Simulation summary

wurtzite GaN with compensating vacancies on 2.08% of the cation sites and compensating vacancies on 2.08% of the N sites, stress-free, Ga47N47 cell by r²SCAN → a-axis length 3.191 Å, cell parameter c 5.198 Å
gaseous Rh(Me-amd)(CO), name: carbonyl(N,N'-dimethylacetamidinato)rhodium by PBE0-D3(BJ)//ωB97X-D3(BJ) (remark: not checked against measurements; lacks the spin-orbit correction) → anion vertical detachment energy 1.72 eV
glassy InGaZnO<sub>4</sub>, O atom (bonded to 1 In, 1 Ga and 1 Zn; 3.46 Å from the defect) at interstitial H (charge +1; as a hydroxyl; nearest metals Ga at 2.4 Å, Ga at 2.5 Å, In at 2.5 Å, In at 2.6 Å and Zn at 3.3 Å) by r²SCAN (remark: not checked against measurements; a learned potential made the glass; without the cell's charged background, about 0.2 eV higher per unit of positive charge; with the core hole its sign may differ) → initial-state O 1s core-level binding energy shift relative to the O average in the defect-free film 0.11 eV, O 1s binding energy shift in the initial-state approximation, relative to the same atom without the defect 0.07 eV
an adlayer of CH3C on Al/Co-terminated CoAl(110), 0.91 nm² cell by RPBE//rev-vdW-DF2 (remark: not checked against measurements; a forced packing, past saturation; may include the slab's own magnetism) → mean energy of formation per adsorbate from CH<sub>4</sub>(g) and H<sub>2</sub>(g) at 9.9 per nm² 3.00 eV
pyridine adsorbed on bare α-Al2O3(0001), adsorbed as the whole molecule, 0.73 per square nanometre by RPBE-D3//r2SCAN+rVV10 → adsorption energy, defined as E(adsorbate/surface) − E(surface) − E(free adsorbate) -1.82 eV
bare Si(100), with buckled dimers (p(2×2)), N atom (in C6H16NSi; bonded to 2 C and Si, and to Si of the surface) of reacted SiH3(NiPr2) (split into C6H16NSi (on Si) and H (on Si)), coverage 0.85 per nm² by r2SCAN+rVV10 (remark: other products may be lower) → N–C bond length 1.53 Å, N–Si bond length 1.89 Å, bond length between adsorbate N and surface Si 2.00 Å, height z (z = 0 at the top heavy atom of the adsorbate-free surface) 1.6 Å
gas-phase dissociative ionization e⁻ + GaCl(NMe3) → Ga(NMe3)⁺ + Cl + 2 e⁻ by B2GP-PLYP-D3(BJ)//ωB97X-D3(BJ) (remark: not checked against measurements) → thermodynamic threshold (T = 0 K) 9.46 eV
gas-phase electron-impact dissociative ionization Si(NH<sub>3</sub>) + e⁻ → NH<sub>3</sub>⁺ + Si + 2e⁻ by PBE0-D3(BJ)//ωB97X-D3(BJ) (remark: not checked against measurements) → thermodynamic threshold (T = 0 K) 11.10 eV
Ruddlesden-Popper-type Sr<sub>5</sub>Ti<sub>4</sub>O<sub>13</sub>, (001) film at +0.5% biaxial strain, space group Cc, the ideal Ruddlesden-Popper cell's axes a ≤ b, single domain at 0 K and fixed strain by GGA-PBEsol (remark: the same calculation in r2SCAN+rVV10 missed its lab check; functionals disagree on whether it's polar; the cell is polar, so this may be a frozen ferroelectric's response) → out-of-plane dielectric constant between fields of ±1 MV/cm 47.0, change in out-of-plane polarization from 0 to 1 MV/cm, for the stiffer sign of the field 4.06 μC/cm², energy-storage density W at 1 MV/cm normal to the film in the stiffer sense 2.02 J/cm³
ferroelectric orthorhombic HfO<sub>2</sub>, Li interstitial (Li<sub>i</sub>), atoms exchanged with reservoirs of the pure elements by HSE (remark: a lower state may be missing; not checked against measurements) → defect formation energy at mid-gap -0.27 eV, favoured charge state with the Fermi energy at the middle of the band gap 1 e, ΔE<sub>f</sub>(q = +1) with the Fermi energy at the VBM -3.31 eV
fluorosilicate glass (SiOF) with 7% F (modelled as Si36F8O68), reaction Si-F + H2O → Si-OH + HF of one molecule with one Si-F bond, at one 1.58 Å bond picked for a low product, with the attacked Si bonded to 1 F and 3 O, and the leaving F to 1 Si by transition-state theory on r2SCAN+rVV10 (remark: not checked against measurements; the glass is a bond-switching model; no tunnelling or back reaction) → log₁₀(k<sub>0</sub>/s⁻¹) at 25 °C, with the zero-point term absorbed into the prefactor k<sub>0</sub> 11.6, log₁₀ of the elementary-step rate constant in s⁻¹ once the molecule has reached the bond, at 400 °C -0.6, common logarithm of the rate per bond in s⁻¹ at sorption equilibrium with 1 bar of gas at 400 °C -2.4, log₁₀(k<sub>0</sub>/s⁻¹) at 400 °C, with the zero-point term absorbed into the prefactor k<sub>0</sub> 10.7, log₁₀ of the elementary-step rate constant in s⁻¹ once the molecule has reached the bond, at 900 °C 3.9, common logarithm of the rate per bond in s⁻¹ at sorption equilibrium with 1 bar of gas at 900 °C 0.7
inward diffusion of H at the Ru/Si-terminated CsCl-type RuSi(110) surface, H coverage 9.6 nm⁻² (7 per cell), least strongly bound atom, lowest-energy adsorption site → lowest-energy subsurface site (depth ≤ 2.15 Å), others stay on the surface by BEEF-vdW on rescaled rev-vdW-DF2 geometries (remark: not checked against measurements) → overall energy barrier without zero-point correction 1.29 eV
OH-terminated α-cristobalite SiO<sub>2</sub>(101) bearing 4.9 single Si–OH groups per square nanometer, C atom (in C6H18HfN3; bonded to 3 H and C; one of 2 alike) of the adsorbed product of the step O-Hf(NEtMe)3* + NH3 → O-Hf(NH2)(NEtMe)2* + HNEtMe (earlier: Hf(NEtMe)4 binds at O-H and loses NEtMe as HNEtMe), areal coverage of 0.61 per square nanometer by HSE06 ΔSCF on r2SCAN+rVV10 geometries (remark: its lab check passed, but had no case like this; the product may have lower forms) → carbon 1s ionisation energy referred to the adsorbate-free surface's vacuum level after calibration against a single measured line 289.78 eV
As1 Ga1, V_Ga, q = -3, defect density 1×10²⁰ cm⁻³, without phonon-carrier scattering by r2SCAN + T-matrix and Boltzmann transport (remark: this method missed its lab check on dopants that give free carriers; the defect's scattering is probably a little low; the change in the bonds probably reaches beyond the atoms calculated; a lower structure may have been missed; this charge state may not be the stable one) → lattice contribution to thermal conductivity at 300 K including boundary scattering with L<sub>b</sub> = 20 nm 4.76 W/(m K), lattice contribution to thermal conductivity at 300 K including boundary scattering with L<sub>b</sub> = 100 nm 8.14 W/(m K), lattice contribution to thermal conductivity at 300 K including boundary scattering with L<sub>b</sub> = 1000 nm 12.8 W/(m K)
the gas-phase ion-pair formation e⁻ + CFClI2 → CFI2⁺ + Cl⁻ + e⁻ by B2GP-PLYP-D3(BJ)//ωB97X-D3(BJ) (remark: not checked against measurements) → thermodynamic threshold (T = 0 K) 7.14 eV
gaseous WOF2, 10 Pa in a N<sub>2</sub> background of 100 Pa by unimolecular rate theory on ωB97M-V//PBE0-D3(BJ) (remark: this method missed its lab check on main-group rates; the fastest channel needs a change of spin, so may be far slower) → log10 of an upper bound on the summed rates of all one-step unimolecular decomposition channels in s⁻¹ at 100 °C -67.4, log10 of an upper bound on the summed rates of all one-step unimolecular decomposition channels in s⁻¹ at 200 °C -50.4, log10 of an upper bound on the summed rates of all one-step unimolecular decomposition channels in s⁻¹ at 300 °C -39.3, log10 of an upper bound on the summed rates of all one-step unimolecular decomposition channels in s⁻¹ at 400 °C -31.6
cleavage of fluorine from surface-bound PF<sub>3</sub>, with PF<sub>2</sub> and F both staying adsorbed, on tetragonal MoSi<sub>2</sub>(112) terminated by silicon by optB88-vdW//rev-vdW-DF2 (remark: the same calculation in rev-vdW-DF2 missed its lab check) → transition-state energy relative to the adsorbed reactant 0.05 eV, apparent activation barrier, referenced to the gas-phase reactant -0.33 eV
4H-SiC, Cr incorporated on the Si sublattice (CrSi), 4H polytype, charge -1, spin 3/2, on the quasi-cubic site of Si, about Cs symmetry, nucleus: Si with 4 C at 1.86 to 1.90 Å, 3.05 Å from the atom with the most spin, mean of 2 alike by HSE (remark: the isotropic part lacks core polarization) → ²⁹Si principal hyperfine coupling constant (smallest in magnitude) -8.34 MHz, middle principal silicon-29 HFC value by magnitude -8.39 MHz, largest-magnitude principal component of A(²⁹Si) -11.0 MHz
shorted MIM capacitor with a wurtzite Al<sub>0.67</sub>Sc<sub>0.33</sub>N(0001) dielectric and Al(111) electrodes, 8 cation planes thick, ordered alloy with zigzag chains of the rarer cation, fcc Al strained to fit the film, abrupt single-domain model, with 1 N added for each outermost cation at its top interface, polarized toward the top interface by PBEsol with a finer k-mesh on r2SCAN+rVV10 geometries (remark: the same calculation in HSE06 missed its lab check; an electrode reconstructed; a band edge is near the Fermi level in r2SCAN+rVV10, so carriers may spill into the film) → n-type SBH (polarization away from the interface) 0.54 eV, electron barrier height for polarization directed toward the interface -0.11 eV, hole barrier height for polarization directed away from the interface 2.14 eV, Φ<sub>p</sub> (P pointing toward the interface) 2.78 eV
gaseous [Ba(OtBu)2]2 by PBE0-D3(BJ) → min. d(Ba-O) (central atom–ligand) 2.305 Å, longest Ba–O coordination distance at the Ba center 2.759 Å, IAO charge on the central Ba 1.87 e, net atomic charge of the central barium atom by Bader partitioning 1.62 e, distance between the two central atoms 3.535 Å
silicon vacancy on the silicon-terminated (100) face of PdSi in the MnP structure, bulk-terminated surface by RPBE (remark: not checked against measurements; another, rearranged cut of this plane is lower; this ideal face wouldn't be stable in equilibrium) → effective energy of formation at 300 °C with respect to the bulk stoichiometric crystal 0.03 eV
the gas-phase dissociative electron attachment e⁻ + GeMe(OMe)2 → Ge(OMe)2 + CH3⁻ by r2SCAN-D4//ωB97X-D3(BJ) (remark: not checked against measurements) → thermodynamic threshold (T = 0 K) 1.09 eV
neutral Sn–O bond hydrolysis in Sn(OH)<sub>3</sub>–OSn(OH)<sub>3</sub> (SnO<sub>2</sub> cluster model) in water, extra explicit H2O: 2, medium: pure water, reaction: hydrolysis by r2SCAN-D4/SMD//B3LYP-D4 (remark: this method missed its lab check; rough, as its top isn't a saddle; the metal has fewer neighbors than in many solids, so may react far more easily than its film; the metal may hold too few waters; ωB97M-V's barriers on metals are below measured ones; forms with a further bridge, which can be much lower, were left out) → effective activation Gibbs energy at 25 °C (maximum rise above the lowest preceding minimum, reactants included) 41.0 kJ mol⁻¹, log10 of the pseudo-first-order Eyring rate constant per bond in s⁻¹ at 25 °C in pure water 5.6
wurtzite GaN with In on 8.33% of the cation sites, (0001) film at -2% biaxial strain, one quasi-random Ga44In4N48 cell by r2SCAN+rVV10 → density ρ 6.444 g cm⁻³, effective frequency of polar phonons polarized perpendicular to c 573 cm-1, effective frequency of polar phonons polarised along c 545 cm-1